Computed values

MoVS2Se2 in P3m1, neutral S-on-Se antisite (next to 3 Mo), 24-atom cell, from the pure elements by LDA (remark: doubtful: it includes the strain energy of another functional's geometry) => formation enthalpy -0.7 eV
Cd4SSeTe2 in R3m, neutral Se vacancy, 32-atom cell, from the pure elements by PBE => formation enthalpy 2.7 eV
CaF2 in I4/mmm, neutral F monovacancy, Ca-rich chemical potentials, 24 atoms per supercell, biaxial ε∥ = +1% in (001) by PBE => formation enthalpy 0.7 eV
InAlSbBi in R3m, neutral In-on-Sb antisite defect, 28-atom simulation cell, with respect to the elemental phases by LDA (remark: doubtful: it includes the strain energy of another functional's geometry) => formation enthalpy 1.6 eV
InAlCdTe4 in I-4, neutral Al-on-In antisite defect, 35-atom simulation cell, with respect to the elemental phases by PBEsol (remark: doubtful: it includes the strain energy of another functional's geometry) => formation enthalpy -0.2 eV
Mg2SnGeO6 in R3, neutral Ge vacancy, 40-atom cell, from the pure elements by PBE => formation enthalpy 10.8 eV
ordered Sn0.25Si0.75C in P-43m, neutral Si-on-C antisite defect, 64-atom simulation cell, with respect to the elemental phases by r2SCAN+D3(BJ) => formation enthalpy 3.3 eV
Al2NbTi3C2 in P3m1, neutral Al-on-C antisite defect (next to 3 Nb and 3 Ti), 32-atom simulation cell, with respect to the elemental phases by PBE (remark: doubtful: it includes the strain energy of another functional's geometry) => formation enthalpy 7.0 eV
ordered Hf0.5Zr0.5Mo2 in F-43m, neutral Mo-on-Hf antisite defect, 24-atom simulation cell, with respect to the elemental phases by AM05 (remark: doubtful: it includes the strain energy of another functional's geometry) => formation enthalpy 1.9 eV
rock-salt LaAs, neutral As monovacancy, 32-atom host supercell, La-rich regime by SevenNet-0 (machine-learned potential) => formation enthalpy -0.3 eV
TiSiGe in P2/c, neutral Ti-on-Si antisite defect, 24-atom simulation cell, with respect to the elemental phases by PET-OMAD-S (machine-learned potential) => formation enthalpy 0.6 eV
HfO2 in Pca21, neutral O vacancy (3-fold site), 24-atom cell, O-rich by r2SCAN => formation enthalpy 6.9 eV